At the DFT-PBEsol level, a (11-20)-oriented surface of MgCdZnO3 in P3m1 (4.6 Å thick layer) shows an E_vac − E_VBM of 5.46 eV.
At the DFT-PBE level, a (100)-oriented surface of GaAl2As3 in Imm2 (8.1 Å thick layer) shows an E_vac − E_VBM of 5.24 eV.